Simulation summary

According to DFT-PBEsol, SrZnSbF (No. 129) (with the lattice vectors of SrZnAsF) has an average nearest-neighbor distance of 2.534 Å and a ⟨d$_{NN}$⟩ (Sb site, 4-fold coordination) of 2.643 Å. According to DFT-PBEsol, the Au-Pd compound Au$_{3}$Pd (No. 221) (with the lattice vectors of Au$_{3}$Cu) has an average nearest-neighbor distance of 2.810 Å and a ⟨d$_{NN}$⟩ (Pd site, 12-fold coordination) of 2.810 Å. According to DFT-PBEsol, InSb (F-43m) (on the lattice of GaSb) has an average nearest-neighbor distance of 2.647 Å and a ⟨d$_{NN}$⟩ (In site, 4-fold coordination) of 2.647 Å. At the DFT-PBEsol level, ScPd2Al (Fm-3m) (on the lattice of ScPd2Sn) shows an average nearest-neighbor distance of 2.813 Å and a ⟨d$_{NN}$⟩ (Al site, 8-fold coordination) of 2.813 Å.